First-principles data

According to r2SCAN-L, a neutral Pd vacancy (next to 2 Nb, 8 Pd and 2 Zn) in NbPd6Zn (P4/mmm) (32-atom cell) has a density of states within about 0.4 eV of the Fermi level of 0.457 states/eV per atom.
At the DFT-PBEsol level, a TaSn₂(101) slab (I4/mcm, #140) (film thickness 4.3 Å) (remark: doubtful: the cells may differ in a second way, such as a distortion that only some of them made, so their differences needn't come from the stated change) shows a density of states within about 0.2 eV of the Fermi level of 0.786 states/eV per atom.
At the rMS-RPBEl level, substitutional Re on the Sc site in cubic ScN (12.5% Re substitution) (remark: doubtful: the cells may be in different spin or electronic states, so their differences needn't come from the stated change) shows a density of states within about 0.4 eV of the Fermi level of 0.246 states/eV per atom.
According to sX-LDA, a slab model of the (100) surface of Ba₂OHI (approximately 12 Å thick, indexed in the ordered unit cell, with Ca on the outermost Ba sites) has a computed band gap of 3.94 eV.
According to r2SCAN+rVV10, Sc2FePt (P4/mmm) (remark: doubtful) has a mean Fermi velocity of 7.057 10⁵ m/s.
According to PBEsol+DMFT, β-Ti3Au (Pm-3n) has a largest lasting moment of a d shell in the paramagnet of 0.208 μB and a largest instantaneous moment of a d shell of 1.666 μB.
According to r2SCAN+rVV10, a PtNiZn₃(001) slab (C2/c, #15) (film thickness 8.6 Å) has a density of states within about 0.2 eV of the Fermi level of 0.377 states/eV per atom.
At the r2SCAN+D3(BJ)-ATM level, substitutional C on the N site in InAl₂NP₂ (I-4m2, #119) (site fraction 1/5) shows a net spin moment of the cell of 1 μB and a largest spin moment on one atom of 0.530 μB.
According to DFT (LDA), a free-standing 2D crystal of As₂SSe₂ (R-3m, #166) (2-layer) has an electron affinity of 4.83 eV.
At the vdW-DF2 level, a neutral Ti-on-Pd antisite defect in Ti₃Ir₂Pd (P4/mmm, #123) (periodic cell with 24 atoms) shows a density of states within about 0.4 eV of the Fermi level of 1.166 states/eV per atom.
According to r2SCAN+D3(BJ), a neutral Li interstitial in hexagonal La2O3 (P-3m1) (30-atom cell) has a net spin moment of the cell of 1 μB and a largest spin moment on one atom of 0.106 μB.
At the DFT-PBEsol level, a MgRh₂In(110) slab (Fm-3m, #225) (film thickness 8.9 Å) shows a surface energy of 1.73 J/m2.